DFT results

## HfTi₂TaN₄ (P2/m)
r²SCAN results
elastic tensor component C11: 520 GPa
elastic tensor component C12: 173 GPa
elastic tensor component C13: 203 GPa
elastic tensor component C22: 512 GPa
elastic tensor component C23: 197 GPa
elastic tensor component C33: 481 GPa